We ran rev-vdW-DF2 on RuCl2(CO)3 adsorbed on Al-terminated RuAl(100) precovered with 14.9 Al per nm² (1.07 nm² cell) (remark: it may split as it lands; the layer is metastable) and found that its length of the longest Ru-Cl bond within the adsorbed species is 2.72 Å.